Calculated properties

SrAl2Ge2O8 (P-3), (10-11) surface, 11.9 Å slab
functional: r2SCAN
specific surface energy: 1.20 J m⁻²

Ba3Sc2Bi4 (C2/m), (110) surface, 13.8 Å film
functional: HSE06
specific surface energy: 0.50 J m⁻²

CaO3 (Aea2), (0 1 0) surface, 9.1 Å slab
functional: BEEF-vdW
remark: doubtful: it includes the strain energy of another functional's geometry
specific surface energy: 0.61 J m⁻²

In2S3 (R-3c), (10-10) surface, 5.7 Å slab
functional: r2SCAN
specific surface energy: 0.37 J m⁻²

LiMgBN2 (I-4m2), (1 0 0) surface, 3.8 Å slab
functional: HSE06
specific surface energy: 0.67 J m⁻²

Sc2IrAl (P4/mmm), (110) surface, 11.6 Å film
functional: LDA
remark: doubtful: it includes the strain energy of another functional's geometry
specific surface energy: 1.64 J m⁻²

PtAg2Cu3 (Pmmm), (1 1 0) surface, 8.8 Å slab
functional: SevenNet-0 (machine-learned potential)
specific surface energy: 1.03 J m⁻²

Ti5Se4 (I4/m), (0 0 1) surface, 3.4 Å slab
functional: HSE06
remark: doubtful: it includes the strain energy of another functional's geometry
specific surface energy: 1.15 J m⁻²

TiRu2Pt2Al3 (P4mm), (110) surface, 4.4 Å film
functional: HSE06
remark: doubtful: it includes the strain energy of another functional's geometry
specific surface energy: 2.03 J m⁻²

WCr2 (I4/mmm), (0 0 1) surface, 13.2 Å slab
functional: r2SCAN
remark: doubtful
specific surface energy: 2.47 J m⁻²

CaAl2Te4 (I422), (1 0 0) surface, 16.0 Å slab
functional: PBEsol
specific surface energy: 0.19 J m⁻²

Nb4W3 (Cm), (0 1 0) surface, 4.8 Å slab
functional: HSE06
remark: doubtful: it includes the strain energy of another functional's geometry
specific surface energy: 3.27 J m⁻²

ordered In0.4Al0.6P0.4As0.6 (C2), (1 0 0) surface, 13.6 Å slab
functional: PBEsol
specific surface energy: 1.00 J m⁻²

HfPdSb (Pnma), (0 1 0) surface, 10.9 Å slab
functional: PET-MAD-S 1.6 (machine-learned potential)
specific surface energy: 1.17 J m⁻²

RhIn2 (Fm-3m), (3 1 1) surface, 11.4 Å slab
functional: PET-MAD-S 1.6 (machine-learned potential)
specific surface energy: 1.24 J m⁻²

MgO (P6_3mc), (11-20) surface, 8.1 Å slab
functional: HISS
remark: doubtful: it includes the strain energy of another functional's geometry
specific surface energy: 1.49 J m⁻²
measured: MgO (Fm-3m): mean surface energy = 1 J/m² (298 K, in vacuum or inert gas)